Al1 B1 N2(010) slab (Cm), 5.3 Å thick film by MACE-MPA-0 (machine-learned potential) => specific surface energy 1.5 J m⁻²
N3 Sc2 Y1 (P4/mmm), neutral N monovacancy (V_N) (next to 6 Sc), 48-atom supercell, elemental reference states by PET-OMat-S (machine-learned potential) => energy of formation 3.3 eV
Hf1 O6 Sr2 Ti1(100) slab (I4/m), 5.6 Å thick film by DFT-PBEsol => specific surface energy 1.1 J m⁻²
Se4 Sn1 Ti1 (P2/m), 2D sheet, layer count 1 by DFT (LDA) => electronic density of states near the Fermi level (within about 0.2 eV) 0.218 states/eV per atom